DFT results

amorphous ternary oxide containing indium and gallium in a mole ratio of 1 to 5, O atom (neighbours Ga at 1.96 Å (which has 4 O), Ga at 1.97 Å (4 O), In at 2.18 Å (5 O), In at 2.38 Å (6 O); 2.25 Å from the defect) at an O vacancy (charge +2; the missing O was bonded to 1 In and 2 Ga; nearest metals Ga at 2.1 Å, In at 2.3 Å, Ga at 3.1 Å, Ga at 3.5 Å and In at 3.6 Å) by r2SCAN meta-GGA (remark: such values missed their lab check; a learned potential made the glass) -> ¹⁷O quadrupole coupling C_Q (eQV_zz/h) 3.65 MHz, electric-field-gradient (EFG) asymmetry η 0.67